DFT results

## wurtzite gallium mononitride (P63mc), Sr incorporated on the Ga sublattice, net spin 1 μB at charge 0 and 0 μB at charge -1
r2SCAN meta-GGA results
remark: such values missed their lab check
relaxation energy (charge 0, from the geometry of charge -1): 0.27 eV
Huang Rhys factor (charge 0, from the geometry of charge -1): 8.0
effective phonon energy (charge 0, along the 0/-1 configuration coordinate): 19 meV
relaxation energy (charge -1, from the geometry of charge 0): 0.46 eV
Huang Rhys factor (charge -1, from the geometry of charge 0): 14
effective phonon energy (charge -1, along the 0/-1 configuration coordinate): 25 meV

## monoclinic hafnium(IV) oxide, Tc incorporated on the Hf sublattice, net spin 0 μB at charge -3 and 1 μB at charge -4, in a metastable form at charge -3
HISS results
remark: one charge is never the lowest (negative U); a lower electronic state was found; such values missed their lab check
relaxation energy (charge -3, from the geometry of charge -4): 1.03 eV
Huang Rhys factor (charge -3, from the geometry of charge -4): 32
effective phonon energy (charge -3, along the -3/-4 configuration coordinate): 26 meV
relaxation energy (charge -4, from the geometry of charge -3): 1.07 eV
Huang Rhys factor (charge -4, from the geometry of charge -3): 31
effective phonon energy (charge -4, along the -3/-4 configuration coordinate): 28 meV

## diamond cubic elemental silicon, Fe interstitial, net spin 3 μB at charge +1 and 2 μB at charge 0
HSE06 hybrid DFT results
remark: this level is far from its measurements; such values missed their lab check
relaxation energy (charge +1, from the geometry of charge 0): 0.10 eV
Huang Rhys factor (charge +1, from the geometry of charge 0): 3.9
effective phonon energy (charge +1, along the +1/0 configuration coordinate): 26 meV
relaxation energy (charge 0, from the geometry of charge +1): 0.10 eV
Huang Rhys factor (charge 0, from the geometry of charge +1): 3.7
effective phonon energy (charge 0, along the +1/0 configuration coordinate): 27 meV

## β-trisilicon tetranitride (P63/m), antisite Si on the N sublattice paired with a N vacancy, on the N site with 3 Si neighbours at a mean 1.73 Å and the N site with 3 Si neighbours at a mean 1.74 Å, net spin 0 μB at charge +2 and 1 μB at charge +1, in a metastable form at charge +2
r2SCAN meta-GGA results
remark: such values missed their lab check
relaxation energy (charge +2, from the geometry of charge +1): 0.93 eV
Huang Rhys factor (charge +2, from the geometry of charge +1): 22
effective phonon energy (charge +2, along the +2/+1 configuration coordinate): 36 meV
relaxation energy (charge +1, from the geometry of charge +2): 1.07 eV
Huang Rhys factor (charge +1, from the geometry of charge +2): 22
effective phonon energy (charge +1, along the +2/+1 configuration coordinate): 42 meV

## monoclinic gallium sesquioxide, Fe incorporated on the Ga sublattice, on the Ga site with 6 O neighbours at a mean 2.00 Å, net spin 4 μB at charge +1 and 5 μB at charge 0
HSE06 hybrid DFT results
remark: the spin is unsure; from an extrapolated curve; such values missed their lab check
relaxation energy (charge +1, from the geometry of charge 0): 0.96 eV
Huang Rhys factor (charge +1, from the geometry of charge 0): 21

## Si2N2O (Cmc21), vacancy of Si, net spin 0 μB at charge -2 and 1 μB at charge -3, in a metastable form at charge -2
DD-r²SCAN results
remark: a lower electronic state was found; such values missed their lab check
relaxation energy (charge -2, from the geometry of charge -3): 2.19 eV
relaxation energy (charge -3, from the geometry of charge -2): 4.27 eV

## α-quartz silicon(IV) oxide, Fe incorporated on the Si sublattice, net spin 5 μB at charge -1 and 4 μB at charge -2
DD-r²SCAN results
remark: such values missed their lab check
relaxation energy (charge -1, from the geometry of charge -2): 1.32 eV
Huang Rhys factor (charge -1, from the geometry of charge -2): 27
effective phonon energy (charge -1, along the -1/-2 configuration coordinate): 40 meV
relaxation energy (charge -2, from the geometry of charge -1): 1.25 eV
Huang Rhys factor (charge -2, from the geometry of charge -1): 28
effective phonon energy (charge -2, along the -1/-2 configuration coordinate): 36 meV

## diamond-cubic germanium (Fd-3m), Rh on a lattice site, net spin 1 μB at charge 0 and 0 μB at charge -1
HISS results
remark: such values missed their lab check
relaxation energy (charge 0, from the geometry of charge -1): 0.20 eV
Huang Rhys factor (charge 0, from the geometry of charge -1): 17
effective phonon energy (charge 0, along the 0/-1 configuration coordinate): 12 meV
relaxation energy (charge -1, from the geometry of charge 0): 0.20 eV
Huang Rhys factor (charge -1, from the geometry of charge 0): 17
effective phonon energy (charge -1, along the 0/-1 configuration coordinate): 12 meV

## 4H-carborundum, Cd incorporated on the Si sublattice, on the hexagonal site of Si, net spin 3 μB at charge +1 and 2 μB at charge 0
HISS results
remark: such values missed their lab check
relaxation energy (charge +1, from the geometry of charge 0): 0.31 eV
Huang Rhys factor (charge +1, from the geometry of charge 0): 5.3
effective phonon energy (charge +1, along the +1/0 configuration coordinate): 47 meV
relaxation energy (charge 0, from the geometry of charge +1): 0.34 eV
Huang Rhys factor (charge 0, from the geometry of charge +1): 5.5
effective phonon energy (charge 0, along the +1/0 configuration coordinate): 52 meV

## hafnium(IV) silicate (I41/amd), O vacancy, net spin 0 μB at charge 0 and 1 μB at charge -1
DD-r²SCAN results
remark: one charge is never the lowest (negative U); such values missed their lab check
relaxation energy (charge 0, from the geometry of charge -1): 1.76 eV
Huang Rhys factor (charge 0, from the geometry of charge -1): 72
effective phonon energy (charge 0, along the 0/-1 configuration coordinate): 21 meV
relaxation energy (charge -1, from the geometry of charge 0): 0.99 eV
Huang Rhys factor (charge -1, from the geometry of charge 0): 42
effective phonon energy (charge -1, along the 0/-1 configuration coordinate): 18 meV

## indium gallium zinc oxide (P2/m), Hf incorporated on the In sublattice paired with an O vacancy, with its cations ordered, on the In site with 6 O neighbours at a mean 2.19 Å and the O site with 1 Ga + 3 In neighbours at a mean 2.15 Å, net spin 1 μB at charge +2 and 0 μB at charge +1, in a metastable form at charge +1
r2SCAN meta-GGA results
remark: one charge is never the lowest (negative U); the pair isn't bound at some charges; from an extrapolated curve; such values missed their lab check
relaxation energy (charge +1, from the geometry of charge +2): 0.66 eV
Huang Rhys factor (charge +1, from the geometry of charge +2): 27

## cubic gallium(III) antimonide, P incorporated on the Ga sublattice
DD-RSH-CAM results
remark: an unsure finite-size correction; unreliable, as a larger cell changes the relaxation energy greatly
relaxation energy (electron capture at charge +1): 0.12 eV
mean phonon energy (electron capture at charge +1): 18 meV